Formula, Symmetry, System, Method, Remark, Result
gas-phase dissociative electron attachment e⁻ + GaMe2(OtBu) → GaMe(OtBu)⁻ + CH3, -, -, PBE0-D3(BJ)//ωB97X-D3(BJ), not checked against measurements, thermochemical threshold energy at 0 K 1.71 eV
layered hexagonal (held flat) AlN with Sc on 12.5% of the cation sites, -, "stress-free, one quasi-random Al42Sc6N48 cell", LDA, not checked against measurements, energy relative to the wurtzite phase 112.0 meV per formula unit
"polar orthorhombic (Pca21) Hf0.5Zr0.5O2 with Y on 6.25% of the cation sites, Ge on 3.12% of the cation sites and compensating vacancies on 1.56% of the O sites", -, "stress-free, one quasi-random Zr15Hf14Y2GeO63 cell, uniform polarization reversal with oxygen crossing the cation planes, through Pbcm", PBEsol, not checked against measurements, "switching barrier 140.5 meV per formula unit; energy of the reversed state relative to the start, with the dopants left in place 7.3 meV per formula unit; spontaneous polarization (half the charge switched along c) 69.0 μC/cm²"
"tetragonal P42/nmc phase of HfO2 with 25% Zr on cation sites, the dopants filling neighbouring cation planes one after another, planes normal to the polar phase's b axis", -, "supercell of Hf24Zr8O64, σ_ij = 0 for all components", HSE06 on r2SCAN+rVV10 geometries, not checked against measurements, highest filled level relative to the polar Pca21 phase's (aligned at the anions) -0.19 eV; lowest empty level relative to the polar Pca21 phase's (aligned at the anions) 0.12 eV
LaF3(0001), -, "reaction La* + F* + HNMe2(g) → La(NMe2)* + HF(g) at a top La atom (originally bonded to 9 F), 1.33 nm² surface cell", RPBE//r2SCAN+rVV10, not checked against measurements, reaction energy of the ligand's uptake 2.24 eV
"cation–anion codoped Pca2₁ ZrO2 (Nb on 12.5% of cation sites, N on 6.25% of anion sites)", -, "0 GPa, Zr28Nb4O60N4 quasirandom supercell, single configuration, single domain, 1-axis on the long axis, 3-axis on the polarization vector as defined from cubic fluorite", r2SCAN+rVV10, not checked against measurements, piezoelectric constant e33 -1.54 C/m²; piezoelectric constant e31 -2.13 C/m²; piezoelectric constant e32 -2.12 C/m²; piezoelectric constant e15 -0.38 C/m²; piezoelectric constant e24 0.83 C/m²
single Pt adatom on 1.5% biaxially tensile-strained Cu(100), -, -, transition-state theory on PBEsol with r2SCAN+rVV10's prefactor, "not checked against measurements; the prefactor is assumed, and may be tenfold off", rate per path of exchange with a surface atom (25 °C) 56 s⁻¹; rate per path of exchange with a surface atom (100 °C) 7800 s⁻¹; rate per path of exchange with a surface atom (250 °C) 2.2e+06 s⁻¹; rate per path of exchange with a surface atom (400 °C) 4.9e+07 s⁻¹
an isolated pair of neutral Li and K atoms, -, "lowest electronic state found, relative to the separate atoms", scalar-relativistic LDA, not checked against measurements, interaction energy (1.2 Å apart) 11.62 eV; interaction energy (1.3 Å apart) 7.995 eV; interaction energy (1.4 Å apart) 5.595 eV; interaction energy (1.5 Å apart) 3.999 eV; interaction energy (1.6 Å apart) 2.918 eV; interaction energy (1.8 Å apart) 1.600 eV
perovskite SrTiO3 with 1 Sr replaced by Na and 1 O by F in a supercell of 8 formula units, -, "lowest-energy config. found, stress = 0, SG Cm, pseudocubic a ≤ b ≤ c", PBEsol on r2SCAN+rVV10 geometries, not checked against measurements, mean Born effective charge of F along a -1.14 e; mean Born effective charge of F along b -1.14 e; mean Born effective charge of F along c -2.73 e
regular Zn–O bond near the interface between amorphous InGaZn4O7 and amorphous Al2O3 on top of it, -, "0.1 Å into the amorphous InGaZn4O7 from interface 2, total charge 0, reaction: Zn-O + H2O → Zn-OH + H-O", RPBE, one path at one site in one model; the bonds that change differ from those named; an end point may not be fully relaxed; not checked against measurements, energy of the initial state relative to the neutral site alone and H2O in the gas 1.16 eV
Mo3Al, Pm-3n, "bound H–vacancy pair, with the vacancy on the Al site,", PBEsol on rescaled r2SCAN geometries, not checked against measurements, log10 of the vacancies per host atom needed to trap half of the H (100 °C) -14.0; log10 of the vacancies per host atom needed to trap half of the H (400 °C) -8.0; log10 of the vacancies per host atom needed to trap half of the H (800 °C) -5.2
isolated neutral He–Al atom pair, -, "CM-frame energies, classical scattering off the repulsive wall of the lowest electronic state found", scalar-relativistic Hartree-Fock, not checked against measurements, momentum-transfer cross section (at 100 eV) 1.12 Å²; momentum-transfer cross section (at 300 eV) 0.453 Å²; momentum-transfer cross section (at 1000 eV) 0.133 Å²; momentum-transfer cross section (at 3000 eV) 0.0380 Å²
Ru(dmbd) adsorbed on Ru(0001), -, "dmbd: 2,3-dimethylbutadiene", optB88-vdW//rev-vdW-DF2, the same calculation in rev-vdW-DF2 missed its lab check, "formation energy (against Ru(s), CH4(g) and H2(g)) 4.64 eV"
bare α-Al2O3(0001), -, "C atom (bonded to 3 H and C) of intact adsorbed EtSH, coverage 0.73 per nm²", r2SCAN+rVV10, -, bond length C-H 1.09 Å; bond length C-C 1.52 Å; height above the adsorbate-free surface's top heavy atom 3.0 Å
amorphous InGaZnO4 cooled from the melt at 270 K/ps, -, "O atom (bonded to 3 In and 1 Zn; 3.04 Å from the defect) at an O vacancy holding one H (charge +1; as H on metal; the missing O was bonded to 2 In, 1 Ga and 1 Zn; nearest metals Ga at 1.8 Å, In at 2.2 Å, In at 2.3 Å, Zn at 2.4 Å and In at 3.6 Å)", LAK on r2SCAN geometries, such values missed their lab check; a learned potential made the glass, quadrupole coupling C_Q of ¹⁷O 3.28 MHz
TiAl3, I4/mmm, "interstitial F, most stable site, F next to 2 Al and 1 Ti, F taken from F2 gas", PBEsol on rescaled r2SCAN geometries, not checked against measurements, solution energy (without zero-point energy) -1.30 eV; solution energy (with zero-point energy from r2SCAN) -1.26 eV